When the (100) surface of Sr2ZnBiP (P21/m) (ending in P over Sr, from the bulk band edges) is calculated with hybrid DFT (HSE06), the ionization potential is 3.4 eV.
We ran DFT (r2SCAN) on hexagonal Ga3Pd2Y (0001) (P6/mmm, #191) (top layer half a plane of Ga, then YPd2) and found that its isotropic surface stress f (tensile positive) is 1.4 N/m.